Calculated properties

Q: What does HSE06-D3(BJ)//r2SCAN+rVV10 with a ωB97M-V cluster correction give for the etch step (*O)3SiF + HF(g) + H2O(g) → (*O)2SiF2 + *OH + H2O(g) (HF breaking the Si-O back bond, with H2O as the proton's relay) on a-SiO2 (4.1 F/nm²) (cleavage of the 1.64 Å bond of the Si initially coordinated by F at 1.56 Å and O at 1.61, 1.62 and 1.64 Å, cell area 1.45 nm²) (remark: not checked against measurements; one patch of a glass that a learned potential made; one site of one small amorphous model; the surface is metastable, as it has a lower form)?
A: The combined adsorption energy E_ads of both molecules in the pre-reaction complex (negative if favourable) is -0.94 eV, the E(separated products) − E(separated reactants) is -1.19 eV, the ΔE_rxn from isolated reactants to adsorbed products (before desorption) is -1.75 eV and the desorption energy of the gas-phase product is 0.56 eV.